Calculated properties

compound  symmetry  method  result
NbCu2TlS4  Ama2, #40  r2SCAN  mean net atomic charge of Tl from Bader analysis 0.72 e; mean net atomic charge of Cu from Bader analysis 0.49 e; mean net atomic charge of Nb from Bader analysis 1.78 e; mean net atomic charge of S from Bader analysis -0.87 e
ZnCsP3O9  R3, #146  r2SCAN  mean net atomic charge of Cs from Bader analysis 0.93 e; mean net atomic charge of Zn from Bader analysis 1.50 e; mean net atomic charge of P from Bader analysis 3.86 e; mean net atomic charge of O from Bader analysis -1.56 e
Ba5Mg19Si12  P-62m  r2SCAN  mean net atomic charge of Ba from Bader analysis 1.19 e; mean net atomic charge of Mg from Bader analysis 1.51 e; mean net atomic charge of Si from Bader analysis -2.89 e
ULi2K2S4  C2/m, #12  r2SCAN  mean net atomic charge of K from Bader analysis 0.83 e; mean net atomic charge of Li from Bader analysis 0.87 e; mean net atomic charge of U from Bader analysis 2.10 e; mean net atomic charge of S from Bader analysis -1.37 e
RuCrVGe  F-43m, #216  r2SCAN  mean net atomic charge of V from Bader analysis 0.93 e; mean net atomic charge of Cr from Bader analysis 0.38 e; mean net atomic charge of Ru from Bader analysis -1.00 e; mean net atomic charge of Ge from Bader analysis -0.31 e
Ir7Co  Fm-3m, #225  r2SCAN  mean net atomic charge of Co from Bader analysis 0.71 e; mean net atomic charge of Ir from Bader analysis -0.10 e
Pd4NaP2  Cmmm, #65  r2SCAN  mean net atomic charge of Na from Bader analysis 0.83 e; mean net atomic charge of Pd from Bader analysis -0.15 e; mean net atomic charge of P from Bader analysis -0.11 e
alpha-PtTi  -  r2SCAN  mean net atomic charge of Ti from Bader analysis 1.48 e; mean net atomic charge of Pt from Bader analysis -1.48 e
Y4ScMg  P4/mmm  r2SCAN  mean net atomic charge of Sc from Bader analysis -0.67 e; mean net atomic charge of Mg from Bader analysis -0.94 e
AuFeHf2  P4/mmm, #123  r2SCAN  mean net atomic charge of Hf from Bader analysis 1.38 e; mean net atomic charge of Fe from Bader analysis -1.23 e; mean net atomic charge of Au from Bader analysis -1.54 e
Rh5Fe4  I4/mmm, #139  r2SCAN  mean net atomic charge of Fe from Bader analysis 0.50 e; mean net atomic charge of Rh from Bader analysis -0.40 e
Pd3IrLa2Si4  P-4m2, #115  r2SCAN  mean net atomic charge of La from Bader analysis 1.59 e; mean net atomic charge of Ir from Bader analysis -1.43 e; mean net atomic charge of Pd from Bader analysis -1.03 e; mean net atomic charge of Si from Bader analysis 0.34 e
Ba5Sb  P4/mmm, #123  r2SCAN  mean net atomic charge of Ba from Bader analysis 0.37 e; mean net atomic charge of Sb from Bader analysis -1.82 e
Pd6WNb  Pmm2, #25  r2SCAN  mean net atomic charge of Nb from Bader analysis 1.52 e; mean net atomic charge of W from Bader analysis 1.10 e; mean net atomic charge of Pd from Bader analysis -0.44 e
BiPd7P2  I4/mmm, #139  r2SCAN  mean net atomic charge of Pd from Bader analysis -0.09 e; mean net atomic charge of Bi from Bader analysis 0.57 e; mean net atomic charge of P from Bader analysis 0.02 e
ZnPt3Pd2  Fddd, #70  r2SCAN  mean net atomic charge of Pd from Bader analysis -0.02 e; mean net atomic charge of Pt from Bader analysis -0.23 e; mean net atomic charge of Zn from Bader analysis 0.71 e
Ca7InN4  Pbam  r2SCAN  mean net atomic charge of Ca from Bader analysis 1.37 e; mean net atomic charge of In from Bader analysis -1.43 e; mean net atomic charge of N from Bader analysis -2.04 e
C17H12ClNO5  P-1, #2  r2SCAN+rVV10  mean net atomic charge of C from Bader analysis 0.38 e; mean net atomic charge of H from Bader analysis 0.09 e; mean net atomic charge of O from Bader analysis -1.19 e; mean net atomic charge of N from Bader analysis -1.31 e; mean net atomic charge of Cl from Bader analysis -0.25 e
usovite-type Fe2CuCaBa2F14  -  r2SCAN+U  mean net atomic charge of Ba from Bader analysis 1.77 e; mean net atomic charge of Ca from Bader analysis 1.70 e; mean net atomic charge of Cu from Bader analysis 1.45 e; mean net atomic charge of Fe from Bader analysis 2.12 e; mean net atomic charge of F from Bader analysis -0.78 e
ZnTlRb2Cl5  I4/mcm, #140  r2SCAN+rVV10  mean net atomic charge of Rb from Bader analysis 0.86 e; mean net atomic charge of Tl from Bader analysis 0.79 e; mean net atomic charge of Zn from Bader analysis 1.16 e; mean net atomic charge of Cl from Bader analysis -0.73 e
Sn2Cu4Zr3  P-62m, #189  r2SCAN  mean net atomic charge of Zr from Bader analysis 1.42 e; mean net atomic charge of Cu from Bader analysis -0.49 e; mean net atomic charge of Sn from Bader analysis -1.15 e
AgCuNpCl6  P-31c  r2SCAN+U+rVV10  mean net atomic charge of Ag from Bader analysis 0.68 e; mean net atomic charge of Cu from Bader analysis 0.70 e; mean net atomic charge of Np from Bader analysis 2.30 e; mean net atomic charge of Cl from Bader analysis -0.61 e
InNi5Eu  R-3m, #166  r2SCAN  mean net atomic charge of Eu from Bader analysis 1.29 e; mean net atomic charge of Ni from Bader analysis -0.31 e; mean net atomic charge of In from Bader analysis 0.25 e
Li3YS3  R-3  r2SCAN  mean net atomic charge of Li from Bader analysis 0.88 e; mean net atomic charge of Y from Bader analysis 2.04 e; mean net atomic charge of S from Bader analysis -1.56 e